V_O defect in the interface region of SiO$_{2}$ on Si(111), at a depth of 2.5 Å in amorphous SiO$_{2}$ from interface 2, 2-fold coordinated by Si by r2SCAN (remark: one site in one model; a metastable level in HSE06; a lower state of another sort isn't counted; the same calculation in HSE06 missed its lab check) → energy of the +2/+1 charge transition level above the valence-band maximum of silicon 0.37 eV
O vacancy near the interface of a Hf$_{0.5}$Zr$_{0.5}$O$_{2}$ and SiO$_{2}$ bilayer on Si(001), Hf$_{0.5}$Zr$_{0.5}$O$_{2}$ outermost, 0.1 Å into the amorphous Hf0.5Zr0.5O2 from interface 3, the second interface of SiO2 with Hf0.5Zr0.5O2, at a site bonded to 1 Si + 1 Zr by HISS (remark: one site in one model; one charge is only metastable; the same calculation in HSE06 missed its lab check) → energy of the +1/0 charge transition level above the valence-band maximum of silicon -0.86 eV
an O vacancy near the interface of Al2O3 on Si(001), 3.8 Å into the amorphous Al2O3 from interface 2, the lower (001) face of Si against Al2O3, at a site bonded to 3 Al by HISS (remark: one site in one model; a metastable level in HSE06; includes a wider rearrangement of the stack; not converged with the cell's size; the same calculation in HSE06 missed its lab check) → energy of the +1/0 charge transition level above the valence-band maximum of silicon 0.19 eV
O vacancy near the interface of a HfO$_{2}$ and SiO$_{2}$ bilayer on Si(001), HfO$_{2}$ outermost, 0.1 Å into the amorphous HfO2 from interface 2, the first interface of SiO2 with HfO2, at a site bonded to 2 Hf + 1 Si by HSE06 (remark: one site in one model; one charge is only metastable; the glass itself may hold the carrier; the defect moves or rebonds away from this site; includes a wider rearrangement of the stack; not converged with the cell's size; a lower structure may be missing; this method missed its lab check) → energy of the +2/+1 charge transition level above the valence-band maximum of silicon 2.10 eV, E$_{CBM}$(Si) − ε(+2/+1) -0.98 eV, E(+2/+1) − E$_{V}$, with E$_{V}$ of amorphous SiO$_{2}$ 5.61 eV, separation between the amorphous SiO$_{2}$ conduction-band edge and the +2/+1 trap level, E$_{C}$ − E$_{t}$ 1.86 eV, E(+2/+1) − E$_{V}$, with E$_{V}$ of amorphous HfO$_{2}$ 5.30 eV, separation between the amorphous HfO$_{2}$ conduction-band edge and the +2/+1 trap level, E$_{C}$ − E$_{t}$ 0.25 eV
V_N defect in the interface region of Si$_{4}$O$_{5}$N$_{2}$ on Si(001), at a depth of 1.9 Å in amorphous Si$_{4}$O$_{5}$N$_{2}$ from interface 2, 3-fold coordinated by Si by r2SCAN (remark: one site in one model; one charge is only metastable; the defect moves or rebonds away from this site; the same calculation in HSE06 missed its lab check) → energy of the +1/-1 charge transition level above the valence-band maximum of silicon 1.30 eV
near-interface H interstitial in Si$_{3}$N$_{4}$/Si(001), on the a-Si$_{3}$N$_{4}$ side, 1.3 Å from interface 2, bonds: 1 N at charge +1, 1 Si at charge -1 by r2SCAN (remark: one site in one model; one charge is only metastable; a lower state of another sort isn't counted; the defect moves or rebonds away from this site; its depth differs with its charge; the same calculation in HSE06 missed its lab check) → energy of the 0/-1 charge transition level above the valence-band maximum of silicon -0.26 eV
near-interface H interstitial in HfO$_{2}$/Si(001), 0.9 Å into the Si from interface 1, the upper (001) face of Si against HfO2, bonded to 1 O at charge +1, bonded to 1 Si at charge -1 by HISS (remark: one site in one model; its depth differs with its charge; the same calculation in HSE06 missed its lab check) → energy of the +1/-1 charge transition level above the valence-band maximum of silicon 0.91 eV